We ran GFN1-xTB (tight binding) on wurtzite InN (space group P63mc) (+2% biaxial strain in the (10-10) plane) and found that its minimum optical phonon frequency ω_min at the Γ point (imaginary modes negative) is 69.11 cm^-1.
We ran PBE on a freestanding sheet of ZrSnSe₄ (-2.4% in-plane uniaxial strain perpendicular to the shortest lattice vector) and found that its unit cell dimension a is 3.828 angstrom, its length of lattice vector b is 6.613 angstrom, its mean nearest-neighbour (NN) spacing is 2.718 angstrom, its distance between the outermost atomic planes is 3.222 angstrom, its shortest Sn–neighbor distance in the first coordination shell is 2.729 angstrom and its longest Sn bond length in the first coordination shell is 2.786 angstrom.
When PtCoNi₂Ge₂Si₂ (space group Pm) ((010)-plane biaxial strain: -0.5%) is calculated with PBEsol, the mean atomic volume is 13.1 Å3/atom.
We ran r2SCAN on Cs₂Zn₃ZrF₁₂ (space group R3̄m) ((0001)-plane biaxial strain: +3.6%) and found that its strain energy per atom is 12.55 meV atom⁻¹ and its ⟨σ_∥⟩ (tension positive) is 3.389 GPa.
When Al₂AsSb (space group P4̄m2) ((001)-plane biaxial strain: +3%, cell clamped out of plane) is calculated with SevenNet-l3i5 (machine-learned potential) (remark: without LO-TO splitting), the highest-frequency Γ mode without LO–TO splitting is 297 cm^-1.
We ran HSE06@PBE on Zn₃HgTe₄ (space group P4̄3m) (P4̄3m ordered phase) and found that its calculated band gap is 1.57 eV.
We ran revPBE on CrV₃O₆ (space group R3) (remark: doubtful: it includes the strain energy of another functional's geometry) and found that its formation energy from the elements is -1.94 eV/atom.
We ran PBEsol on PtSi (space group Pm-3m) and found that its density of states within about 0.2 eV of the Fermi energy is 0.326 states/eV per atom and its total energy with respect to the Pnma structure is 445.1 meV atom⁻¹.